Simulation summary

With MACE-MPA-0 (machine-learned potential), we obtain for LiInO2 (space group I-42d) a B_0 of 61 GPa. With GGA-PBEsol, we obtain for TiAlNb2O8 (space group C222) (remark: doubtful: it relaxed to a cell whose proportions differ from the given one's by over 8%) a B_0 of 183 GPa. Calculations on BeGePAs (space group I212121) with PET-OMAD-S (machine-learned potential) yield a B_0 of 78 GPa. With LDA, we obtain for NaCaCoH6 (space group F-43m) a B_0 of 52 GPa. With EAM (force field), we obtain for Co3PtNi2 (space group P3m1) a B_0 of 177 GPa. With GGA-PBEsol, we obtain for HfTiBS (space group P-3m1) a B_0 of 161 GPa. Calculations on MgCdHg2S4 (space group I-42m) with GGA-PBEsol yield a B_0 of 60 GPa. With PET-OMAD-S (machine-learned potential), we obtain for ScPO4 (space group P2_1/c) a B_0 of 213 GPa.